DFT results

Calculations on Co2CuGe2(01-11) in No. 156 with r2SCAN meta-GGA yield a γ_surf of 1.35 J/m².